Computed values

With r2SCAN+rVV10 with HSE06 band edges, we obtain for Fd-3m LaRh2(100) on C2221 Y3TaO7(010) (remark: this method failed a lab check: a barrier's change between two metals on one substrate) an electron Schottky barrier of 0.543 eV and a hole Schottky barrier of 4.52 eV.

Calculations on I-42m V3S(100) on I41/amd HfSiO4(110) with r2SCAN+rVV10 with HSE06 band edges (remark: this method failed a lab check: a barrier's change between two metals on one substrate) yield an electron Schottky barrier of 2.09 eV and a hole Schottky barrier of 5.20 eV.

Calculations on sulvanite-type Cu₃TaTe₄(100)/cubic NaBr(100) with r2SCAN+rVV10 yield a work of separation (WoS) of 0.477 J m⁻², a shortest film–substrate distance of 2.62 angstrom and an interfacial dipole energy of 0.309 eV.

Calculations on P43212 ZnP2(001) on R-3m BaNiF6(10-10) with r2SCAN+rVV10 yield a work of separation (WoS) of 0.731 J m⁻², a shortest film–substrate distance of 1.82 angstrom and an interfacial dipole energy of -2.40 eV.

Calculations on R-3c CaCO3(10-11) on P63mc ZnO(11-20) with r2SCAN+rVV10 yield a work of separation (WoS) of 0.797 J m⁻², a shortest film–substrate distance of 1.99 angstrom and an interfacial dipole energy of -0.882 eV.

Calculations on R-3m RbYS2(0001) on Fm-3m Cs2ZrCl6(111) with r2SCAN+rVV10 yield a work of separation (WoS) of 0.387 J m⁻², a shortest film–substrate distance of 3.27 angstrom and an interfacial dipole energy of -1.66 eV.

Calculations on I4/mmm Ba2PbO4(001) on C2/m Ga2O3(100) with r2SCAN+rVV10 with HSE06 band edges yield a VBM of Ba₂PbO₄ relative to Ga₂O₃ of 0.899 eV and a CBM of Ba₂PbO₄ relative to Ga₂O₃ of -0.859 eV.

Calculations on tetragonal TiAl(110)/orthorhombic AgCuS(010) with r2SCAN+rVV10 yield a shortest film–substrate distance of 2.44 angstrom and an interfacial dipole energy of -0.514 eV.

Calculations on fcc Pd(111)/monoclinic MgWO₄(010) with r2SCAN+rVV10 yield a shortest film–substrate distance of 2.18 angstrom and an interfacial dipole energy of 0.914 eV.

Calculations on a film of cubic SrTiO₃(110) on rhombohedral KLaO₂(101̄4) with r2SCAN+rVV10 with HSE06 band edges yield a VBM of SrTiO₃ relative to KLaO₂ of -1.69 eV and a CBM of SrTiO₃ relative to KLaO₂ of -3.49 eV.

Calculations on Ga2 Si1 Ta5 (space group No. 140) with DFT-r2SCAN yield a V/N of 16.2 Å³/atom.

Calculations on a film of 4H SiC(112̄0) on pyroxene-type BiGaO₃(010) with r2SCAN+rVV10 with HSE06 band edges yield a VBM of SiC relative to BiGaO₃ of 1.14 eV and a CBM of SiC relative to BiGaO₃ of 1.34 eV.